Calculated properties

gaseous As(SH)2⁺, singlet, cation of: bis(sulfanyl)arsenic | ωB97X-D3(BJ) | zero-point energy: 0.565 eV | lowest harmonic wavenumber: 173 cm-1 | highest harmonic wavenumber: 2716 cm-1
O(2×2)/Ru(0001) (θ = 0.25 ML, hcp hollow), reaction Pt(MeCp)Me3 → Pt(MeCp)Me2* + Me* (dissociative adsorption), A = 1.01 nm² per surface cell | r²SCAN+rVV10 | zero-point correction to the activation barrier (from the adsorbed state): -0.10 eV | zero-point correction to the transition-state energy (relative to the separated reactants): -0.10 eV | zero-point correction to the adsorption energy before reaction: 0.00 eV | zero-point correction to the reaction energy (from the separated reactants to the product): -0.05 eV
the reaction SiClF3* → SiClF2* + F* on Ni-terminated δ-Ni2Si(100) (axes b < a < c) | optB88-vdW//rev-vdW-DF2 (remark: the same calculation in rev-vdW-DF2 missed its lab check; DFT didn't follow the whole path) | activation barrier from the adsorbed reactant: 0.79 eV | energy of the transition state relative to the gas-phase reactant: 0.24 eV
Si(CH3)(OH)2-OSiH3 + H2O reaction (aqueous, H2SO4-assisted, Si-O cleavage, low-k OSG cluster model), 3 additional explicit water molecules, 1 M preassociated etchant, associative pathway | r²SCAN-D4/SMD//B3LYP-D4 (remark: this method missed its lab check) | Gibbs energy of the reactant complex relative to the separated reactants (25 °C): 14.0 kJ/mol | Gibbs energy of the first transition state relative to the separated reactants (Si-O forms, 25 °C): 70.3 kJ/mol | Gibbs energy of the first intermediate relative to the separated reactants (adduct, 25 °C): 63.3 kJ/mol | Gibbs energy of the second transition state relative to the separated reactants (H transfer, 25 °C): 65.5 kJ/mol | Gibbs energy of the second intermediate relative to the separated reactants (adduct, 25 °C): 68.9 kJ/mol | Gibbs energy of the third transition state relative to the separated reactants (Si-O breaks and H transfer, 25 °C): 74.3 kJ/mol
gaseous SnCl3(NHMe)⁻, doublet, anion of: trichloro(methylamido)tin | ωB97X-D3(BJ) | Hirshfeld charge on the Sn atom: 0.37 e | least positive Hirshfeld charge on one Cl atom: -0.39 e | most positive Hirshfeld charge on one Cl atom: -0.33 e | Hirshfeld charge on the methylamido ligand: -0.28 e | Hirshfeld spin population on the Sn atom: 0.49 | lowest Hirshfeld spin population on one Cl atom: 0.09
SiBr2 adsorbed on Si-terminated NbSi2(10-12) | detailed balance with unit sticking on r²SCAN+rVV10//rev-vdW-DF2 (remark: the same calculation in rev-vdW-DF2 missed its lab check on binding energies) | log10 of the desorption rate constant in s⁻¹ (200 °C): -7.4 | log10 of the desorption rate constant in s⁻¹ (300 °C): -3.2 | log10 of the desorption rate constant in s⁻¹ (400 °C): -0.3
free-standing (111) slab of polar orthorhombic (Pca21) HfO2 with 8 cation layers, c as the polar axis, lateral cell dimensions optimized, areas of the unrelaxed slab, no adsorbates | r²SCAN+rVV10 (remark: not checked against measurements; includes the effect of the field from its faces' net charge) | excess energy per surface area (mean of both faces, relative to the crystal): 1.866 J/m² | energy relative to the bulk monoclinic (P21/c) phase: 371.8 meV per cation
surface reaction CH3CH(CH3)NC(CH3)(O)NCH(CH3)CH3(ads) + O(ads) → CH3CH(CH3)NC(CH3)(O)NC(CH3)CH3(ads) + OH(ads) on Co(0001) | harmonic transition-state theory on RPBE//rev-vdW-DF2 | log10 of the forward rate constant in s⁻¹ (200 °C, per site at unit coverages): -3.5 | log10 of the forward rate constant in s⁻¹ (300 °C, per site at unit coverages): -0.7 | log10 of the forward rate constant in s⁻¹ (400 °C, per site at unit coverages): 1.3 | log10 of the backward rate constant in s⁻¹ (300 °C, per site at unit coverages): -4.3
Mo solute at the Ru(0001)∥BLG coincidence-lattice interface, 0.82 nm² per solute atom, 13:16 coincidence of surface unit cells, 13.9° in-plane rotation, strain in graphene of -1% and -1% | r²SCAN+rVV10 (remark: not checked against measurements; an idealized interface, with no sites tried inside the graphene) | free-surface segregation energy from a substitutional site in bulk Ru (negative if bound) (solute on the graphene fracture surface): 6.70 eV
3C-SiC [F-43m], Rh on Si's site | HSE06 (remark: a lower state may be missing; a further charge may be stable) | highest stable charge: 1 e
Ge–H bond-breaking reaction of SiGe with HF in aqueous media (cluster model: Ge(GeH3)2(SiH3)–H), 3 extra explicit H2O, [etchant] = 1 M, direct route, no adduct | PBE0-D3(BJ)/SMD//B3LYP-D4 (remark: this method missed its lab check) | Gibbs energy of the reactant complex relative to the separated reactants (25 °C): 26.9 kJ/mol | Gibbs energy of the transition state relative to the separated reactants (Ge-F forms, Ge-H breaks and H transfer, 25 °C): 143.8 kJ/mol | Gibbs energy of the product complex relative to the separated reactants (25 °C): 33.5 kJ/mol
F on O's site in amorphous In-Ga-Zn oxide (In:Ga:Zn = 1:1:2), at an O site originally bonded to Ga at 1.86 Å, Ga at 1.88 Å, Zn at 1.99 Å | r²SCAN (remark: a learned potential made the glass; not checked against measurements; one site in one model) | reaction energy of filling the O vacancy (negative if favourable) (from ½F2, charge 0 when empty and +1 when filled, Fermi level at the conduction band minimum): -4.79 eV | reaction energy of filling the O vacancy (negative if favourable) (from ½F2, charge +2 when empty and +1 when filled, Fermi level at the conduction band minimum): -4.96 eV
InP (F-43m) with Te on 6.25% of the P sites (1.2×10²¹ cm⁻³), periodic array of neutral dopants, at the undoped r2SCAN+rVV10 lattice, no spin-orbit coupling | LAK on r²SCAN geometries (remark: not checked against measurements) | shift on doping of the lowest level into which the conduction band edge splits: -0.050 eV | spectral weight of the lowest level into which the conduction band edge splits: 92 % | shift on doping of the second-lowest level into which the conduction band edge splits: 0.478 eV | spectral weight of the second-lowest level into which the conduction band edge splits: 7 %
P on S's site beside a vacancy of S across the layer in free-standing monolayer 2H-MoS2 | dielectric-dependent range-separated hybrid r²SCAN (remark: such values missed their lab check) | transition level above valence band (+1/0): 0.46 eV | transition level below conduction band (+1/0): 2.29 eV | transition level relative to the vacuum level (+1/0): -6.20 eV | transition level above valence band (0/-1): 1.42 eV | transition level below conduction band (0/-1): 1.33 eV | transition level relative to the vacuum level (0/-1): -5.24 eV
gaseous Ni(MeCp)(allyl), name: (allyl)(methylcyclopentadienyl)nickel | PBE0-D3(BJ)//ωB97X-D3(BJ) (remark: not checked against measurements) | adiabatic ionization energy (the cation is rearranged): 6.62 eV | adiabatic electron affinity: 0.39 eV
amorphous InGaZnO4 (cooled at 270 K/ps), O atom (bonded to 1 In, 1 Ga and 1 Zn; 2.66 Å from the defect) at an O vacancy (charge 0; the missing O was bonded to 2 In and 2 Zn; nearest metals Zn at 1.7 Å, In at 1.9 Å, In at 2.1 Å, Zn at 2.6 Å and Zn at 3.2 Å) | LAK on r²SCAN geometries (remark: such values missed their lab check; a learned potential made the glass) | quadrupole coupling C_Q of ¹⁷O: 4.84 MHz